crystal & symmetry & functional & result \\
\hline
orthorhombic RuCuF$_{7}$ & Imma, orthorhombic & r2SCAN meta-GGA & elastic modulus c$_{44}$ 12.6 GPa; elastic modulus c$_{55}$ 14.9 GPa; elastic modulus c$_{66}$ 13.5 GPa \\
triclinic Zr$_{3}$Lu$_{4}$O$_{12}$ & P1, triclinic & r2SCAN meta-GGA & conduction-band effective mass 4.40 mₑ \\